## Si0.5Ge0.5(100)(2×1) with two Cl per dimer (one on each atom), etch step H(g) → H (on the site's neighbour Si), with the surface's Ge-Si parted (the first reaction of H• near the Ge-Si back bond of (*Si)2(*SiCl)GeCl), near the site: one Si that starts bonded to Si at 2.34, Ge at 2.39, Ge at 2.40 and Ge at 2.40 Å, 1.22 nm² cell
r2SCAN+rVV10 results
remark: one random arrangement of the alloy; the saddle may be that of another motion; so low a frequency is only rough
lower limit on the imaginary-mode frequency νi at the saddle point: 173 cm^-1

## Ge(100)-(2×1) with one SH and one H on each dimer, all SH on the same side of the dimer row, etch step (*Ge)2(*GeH)Ge(SH) + HF(g) + H2O(g) → (*Ge)2(*GeH)GeF + H2O(g) + H2S(g) (HF replacing SH, with H2O as the proton's relay), at a site where one Ge atom starts bonded to S at 2.26, Ge at 2.45, Ge at 2.46, Ge at 2.50 Å, 1.28 nm² cell
r2SCAN+rVV10 results
lower bound on the imaginary frequency of the first-order saddle point: 309 cm^-1

## amorphous Si2N2O with 1.7 × 10¹⁴ NH2/cm², 3.4 × 10¹⁴ OH/cm² and 3.4 × 10¹⁴ NH/cm², etch step (*NH)2(*O)Si(OH) + HF(g) + H2O(g) → (*NH)2SiF(OH) + *OH + H2O(g) (HF breaking the Si-O back bond, with H2O as the proton's relay), at the Si that starts bonded to O at 1.62, O at 1.66, N at 1.70 and N at 1.73 Å, whose 1.66 Å bond breaks, 1.18 nm² cell
r2SCAN+rVV10 results
remark: one patch of a glass that a learned potential made; one site of one small amorphous model; the surface is metastable, as it has a lower form
lower limit on the imaginary-mode frequency νi at the saddle point: 697 cm^-1

## bare (110)-oriented InAs substrate, etch step PF3(g) → F (on 1 In) + PF2 (on 1 As) (PF3 breaking its P-F bond), 1.57 nm² cell
r2SCAN+rVV10 results
remark: the saddle may be that of another motion; so low a frequency is only rough
lower limit on the imaginary-mode frequency νi at the saddle point: 37 cm^-1